Na dissolved in palladium silicide (Pd2Si) (No. 189) (element-rich limits at μi = μi(pure element) or where a vacancy formation energy reaches zero, other compounds neglected) was studied in r2SCAN (remark: this method missed its lab check), where its equilibrium activation energy Q for diffusion via Pd vacancies in the Pd-rich limit, measured from its lowest-energy site equals 3.87 eV and its equilibrium activation energy Q for diffusion via Pd vacancies in the Si-rich limit, measured from its lowest-energy site equals 1.60 eV.